Computed values

| formula | symmetry | system | method | result |
|---|---|---|---|---|
| Cu1 Pd3 W2 | Pmm2 | in the W2PtPd3 lattice | HSE06 | DOS within ~0.2 eV of E_F 0.399 states/eV per atom |
| AgCu2Sn2 | P-6m2 | on the lattice of PdCu2Sn2 | r²SCAN | DOS within ~0.2 eV of E_F 0.349 states/eV per atom; orientationally averaged unscreened plasma frequency 6.798 eV; basal-plane Drude plasma energy ħω_p 7.124 eV; Drude plasma energy ħω_p along the c axis 6.096 eV; directionally averaged resistivity–mean free path product 10.69 10⁻¹⁶ Ω m²; resistivity–mean free path product in the basal plane 10.14 10⁻¹⁶ Ω m² |
| Cu1 In2 | I4/mcm | in the AuIn2 lattice | optB86b-vdW | DOS within ~0.2 eV of E_F 0.410 states/eV per atom |
| ZrPd2Sn | P63/mmc | - | PBEsol | DOS within ~0.2 eV of E_F 0.623 states/eV per atom; shear modulus (VRH average) 54.26 GPa; modulus of elasticity (Hill average) 146.1 GPa; elastic tensor component C11 245.9 GPa; elastic tensor component C12 139.1 GPa; elastic tensor component C13 103.3 GPa |
| CoTe (cobalt monotelluride) | P63/mmc | - | optB86b-vdW | DOS within ~0.2 eV of E_F 0.854 states/eV per atom; avg. Fermi velocity v_F 3.539 10⁵ m/s |
| ScSe (scandium monoselenide) | P-6m2 | - | MS-B86bl | DOS within ~0.2 eV of E_F 1.335 states/eV per atom; avg. Fermi velocity v_F 2.415 10⁵ m/s |
| Ag1 Ba1 Ge1 Sr1 | R3m | - | HSE06 | DOS within ~0.2 eV of E_F 0.583 states/eV per atom; avg. Fermi velocity v_F 2.929 10⁵ m/s |
| TiTa4Mo | C2/m | -0.75% uniaxial strain along [100] | PBEsol | DOS within ~0.2 eV of E_F 1.310 states/eV per atom; elastic strain energy 0.500 meV atom⁻¹; uniaxial stress (+ tensile, − compressive) -1.288 GPa |
| Ag1 Cu1 Zn2 | Fm-3m | - | LDA | DOS within ~0.2 eV of E_F 0.244 states/eV per atom; avg. Fermi velocity v_F 13.94 10⁵ m/s |
| C5 Zr4 | I4/m | in the Ti4C5 lattice | r²SCAN | DOS within ~0.2 eV of E_F 0.318 states/eV per atom |
| Rh1 V1 | Cmmm | +1.5% biaxial strain parallel to (100) | PBEsol | DOS within ~0.2 eV of E_F 0.792 states/eV per atom; avg. Fermi velocity v_F 2.569 10⁵ m/s; elastic strain energy 5.969 meV atom⁻¹; mean in-plane stress σ_∥ (positive = tensile) 4.861 GPa |
| NiSe2 | P-3m1 | +2.4% biaxial strain in the (0001) plane | HISS+SOC | DOS within ~0.2 eV of E_F 0.356 states/eV per atom; avg. Fermi velocity v_F 5.088 10⁵ m/s |
| Al1 Cd4 Ga1 Pd2 | P-6m2 | - | HSE06 | DOS within ~0.2 eV of E_F 0.192 states/eV per atom |
| Ir2 Mg3 Rh1 Sn3 | P-62m | - | SG4 | DOS within ~0.2 eV of E_F 0.465 states/eV per atom |
| S3 Te1 V1 Zr1 | P3m1 | - | r2SCAN+rVV10+SOC | DOS within ~0.2 eV of E_F 0.521 states/eV per atom; maximum site-projected spin moment 1.442 μ_B; highest atom-resolved orbital moment m_L in absolute value 0.032 μ_B |
| rock-salt TaC | Fm-3m | +3% uniaxial strain along [111] | LAK | DOS within ~0.2 eV of E_F 0.303 states/eV per atom; avg. Fermi velocity v_F 9.940 10⁵ m/s; uniaxial stress (+ tensile, − compressive) 13.55 GPa |